Computed values

Crystal	Theory	Remark	d(ad–Pt), shortest, most stable site [angstrom]	Adatom height at the lowest-energy site, relative to the outermost atom of the clean surface [angstrom]	Bader charge at the lowest-energy site [e]	Magnitude of the adatom's Hirshfeld magnetic moment (spin only) at the lowest-energy site [Bohr magnetons]	hcp-site energy referenced to the fcc site [eV]
isolated Ti adatom on Pt(111) under 1.5% biaxial compressive strain	r2SCAN+rVV10	the program warned about an electronic state	2.32	1.72	1.46	0.00	-0.027